Simulation summary

The Ta-Ca pair (Ta_Hf–Ca_Hf) in baddeleyite-type hafnium oxide (charge -2, spin 1/2, about C1 symmetry, nucleus: O with 1 Hf at 1.98 Å, 1 Ta at 1.99 Å and 1 Ca at 2.33 Å, 1.99 Å from the atom with the most spin) was studied in HSE06, where its ¹⁷O principal hyperfine coupling constant (smallest in magnitude) equals -1.96 MHz, its intermediate-magnitude principal value of the ¹⁷O hyperfine tensor equals 8.71 MHz, its principal component of A(¹⁷O) with the largest absolute value equals 9.88 MHz and its core correction A1c to the ¹⁷O Fermi-contact hyperfine coupling equals 0.79 MHz.